Calculated properties

[mBJ] In2B3N5 (Imm2), C substituting for N (site 1 of 3), 10% C: total spin magnetic moment of the cell = 1.001 Bohr magnetons, max. atomic spin moment ms = 0.197 Bohr magnetons
[LDA] Ga5Al2As7 (Cm), neutral As interstitial, 42-atom cell (remark: doubtful): total spin magnetic moment of the cell = 0.333 Bohr magnetons, max. atomic spin moment ms = 0.110 Bohr magnetons
[PBE] ordered W0.5Mo0.5S0.5Te1.5 (P3m1), tantalum-on-molybdenum substitution, substituted fraction x = 1/4 (remark: doubtful): total spin magnetic moment of the cell = 0.000 Bohr magnetons, max. atomic spin moment ms = 0.000 Bohr magnetons
[PBE+D3(BJ)] beta-InSe, lead-on-indium substitution, substituted fraction x = 1/16 (remark: doubtful: the moment doesn't fit the electron count, so bands are partly filled on this k-mesh): total spin magnetic moment of the cell = 0.752 Bohr magnetons, max. atomic spin moment ms = 0.106 Bohr magnetons
[revPBE+D3] zinc-blende AlN, germanium-on-aluminum substitution, substituted fraction x = 1/27 (remark: doubtful): total spin magnetic moment of the cell = 0.325 Bohr magnetons, max. atomic spin moment ms = 0.013 Bohr magnetons
[r2SCAN] cristobalite-type BPO4 (I-4), neutral phosphorus self-interstitial, cell size N_atoms = 30: total spin magnetic moment of the cell = 1 Bohr magnetons, max. atomic spin moment ms = 0.373 Bohr magnetons
[PBE] Na2PtO3 (Fddd), gallium-on-platinum substitution, substituted fraction x = 1/4 (remark: doubtful: the moment doesn't fit the electron count, so bands are partly filled on this k-mesh): total spin magnetic moment of the cell = 0.756 Bohr magnetons, max. atomic spin moment ms = 0.158 Bohr magnetons
[LDA] ordered Mg0.8Zn0.2O (R-3m), neutral interstitial lithium atom, cell size N_atoms = 40 (remark: doubtful): total spin magnetic moment of the cell = 0.101 Bohr magnetons, max. atomic spin moment ms = 0.013 Bohr magnetons